Computed values

crystal	space group	system	theory	result
wurtzite aluminium nitride	P6$_{3}$mc, No. 186	O–Ge complex (O$_{\mathrm{N}}$–Ge$_{\mathrm{Al}}$), charge -2, Cs symmetry	PBEsol at r²SCAN's lattice	⟨d(O–Al)⟩ (defect O, 3 neighbors, 72-site cell, 1 k-point) 1.809 Å
zinc blende aluminium arsenide	-	Si–O complex (Si$_{\mathrm{Al}}$–O$_{\mathrm{As}}$), charge +1, C3v symmetry	HSE06 at r²SCAN's lattice	⟨d(O–Al)⟩ (defect O, 3 neighbors, 64-site cell, 1 k-point) 1.915 Å; ⟨d(Si–As)⟩ (defect Si, 3 neighbors, 64-site cell, 1 k-point) 2.369 Å